First-principles data

[harmonic transition-state theory on r²SCAN+rVV10//rev-vdW-DF2] decomposition of surface-bound Ni(PF3) to Ni* and PF3* on Al-terminated NiAl (100) (remark: the same calculation in rev-vdW-DF2 missed its lab check on barriers; only an estimate, as no saddle converged): log10 of the forward rate constant in s⁻¹ (200 °C) = -1.0, log10 of the forward rate constant in s⁻¹ (300 °C) = 1.5, log10 of the forward rate constant in s⁻¹ (400 °C) = 3.2, log10 of the backward rate constant in s⁻¹ (300 °C, per site at unit coverages) = -2.2